First-principles data

Formula & Space group & System & Functional & Remark & Magnetic moment [μB/atom] & experimental value \\
\hline
RuCo$_3$ & R-3m, rhombohedral & ε$_{biax}$ = -1% in the (0001) plane & GGA-PBEsol & - & 1.01 & - \\
Fe$_5$GeSi$_2$ & Pbam, orthorhombic & - & GGA-PBE & - & 0.57 & - \\
L10 MnPd & P4/mmm, tetragonal & +3.6% [100]/[001] shear strain & GGA-PBE & - & 0.00 & - \\
Ba$_2$CeMoS$_6$ & P4/mmm, tetragonal & - & WC & - & 0.13 & - \\
Ni$_4$Co$_4$CN & P4/mmm, tetragonal & - & HSE & - & 0.97 & - \\
Co3Sn2S2 & R-3m & -1% biaxial strain in the (0001) plane & GGA-PBEsol & - & 0.14 & unstrained Co3Sn2S2 (shandite, R-3m): saturation moment per atom 0.13 μB \\
TiV$_2$NbO$_8$ & Cmm2, orthorhombic & +1.5% [001]/[100] shear strain & GGA-PBE & - & 0.25 & - \\
Ba$_2$TiVO$_6$ & P4/mmm, tetragonal & under uniaxial strain of +2% in the [001] direction & GGA-PBEsol & - & 0.07 & - \\
FeCo2Ni & P4/mmm & - & GGA-PBEsol & - & 1.57 & - \\
ScMn$_2$Sb$_2$ & P-3m1, trigonal & - & PW91 & - & 0.00 & - \\
HfCrN & Cmmm, orthorhombic & +2.25% [100]/[001] shear strain & GGA-PBE & - & 0.23 & - \\
MnCoPd & P3m1, trigonal & - & GGA-PBE & - & 1.79 & - \\
PdFe2Co & P-6m2 & on the lattice of MnFe2Co & revTPSS & - & 1.69 & - \\
Cs$_2$AuMnCl$_6$ & P-3m1, trigonal & pressurized to 8 GPa & GGA-PBEsol & - & 0.41 & - \\
C15 NbCo2 & Fd-3m & +3% biaxial strain in the (001) plane & GGA-PBE & doubtful & 0.20 & - \\
Sc$_2$Mo$_2$MnGe$_3$ & Ibam, orthorhombic & - & GGA-PBE & - & 0.28 & - \\